First-principles data

We ran r²SCAN on the Pd_Ru defect in La4RuZn2 (space group C2/m, #12) (1 in 4) and found that its DOS near EF (about ±0.4 eV) is 0.863 states/eV per atom.
We ran r2SCAN+rVV10 on the Tl_V× defect in Tl2VF6 (space group Fm-3m, #225) (36-atom cell) (remark: doubtful: the cells may be in different spin or electronic states, so their differences needn't come from the stated change) and found that its DOS near EF (about ±0.4 eV) is 0.133 states/eV per atom.
We ran r²SCAN on a sheet of W2ReMoS6Se2 and found that its DOS near EF (about ±0.4 eV) is 0.276 states/eV per atom and its enthalpy of mixing from the two-dimensional end members WMoS3Se and WReS3Se of the same structure type is 3.045 meV/atom.
We ran LDA on the P_Se defect (4-fold site) in Chevrel-phase Mo6BiSe8 (1 in 16) (remark: doubtful: the cells may differ in a second way, such as a distortion that only some of them made, so their differences needn't come from the stated change) and found that its DOS near EF (about ±0.4 eV) is 0.451 states/eV per atom.
When Mn substituting for Ni in Ni3In (space group Pm-3m) (16.7% Mn) is calculated with r2SCAN+rVV10, the DOS near EF (about ±0.4 eV) is 0.557 states/eV per atom, the near-EF spin polarization is -35.28 %, the net spin magnetization integrated over the cell is 5.573 Bohr magnetons and the largest atomic spin magnetic moment is 3.915 Bohr magnetons.
When TaNbW2C3 (space group R3m) is calculated with HISS, the DOS near EF (about ±0.4 eV) is 0.343 states/eV per atom.
We ran HSE06 on MnRh2TeO8 (space group P2/m, #10) and found that its DOS near EF (about ±0.4 eV) is 0.052 states/eV per atom, its near-EF spin polarization is 10.12 % and its largest atomic spin magnetic moment is 2.826 Bohr magnetons.
When the Cd_Ga defect (next to 6 Mg and 3 Sc) in MgScGa (space group P31m, #157) (1 in 9) is calculated with LDA, the DOS near EF (about ±0.4 eV) is 0.411 states/eV per atom.
We ran PBEsol on the Si_Al defect in V6MoAl (space group Amm2, #38) (1 in 4) and found that its DOS near EF (about ±0.4 eV) is 1.065 states/eV per atom.
When the O_i× defect in Zr2Ti3C5 (space group R-3m, #166) (40-atom cell) is calculated with SOGGA, the DOS near EF (about ±0.4 eV) is 0.182 states/eV per atom.
We ran HSE06 on the Ir_Al defect in L12 TiAl3 (space group Pm-3m, #221) (1 in 24) and found that its DOS near EF (about ±0.4 eV) is 0.347 states/eV per atom.
We ran BLYP on CaNiCu4 (space group P-6m2, #187) and found that its DOS near EF (about ±0.4 eV) is 0.374 states/eV per atom.